Task: estimate the HSE06 result for Ag2FeTeO6 [R-3].
Answer: computed Eg 0.0 eV

Task: estimate the HSE06 result for K3AgPu2O9 [P-3m1].
Answer: computed Eg 2.0 eV

Q: What does r2SCAN give for InTa(PO4)2(SO4) [Cc]?
A: The computed Eg is 3.9 eV.

Task: estimate the r²SCAN+U result for Rb3CeF6 [P21/c].
Answer: computed Eg 2.2 eV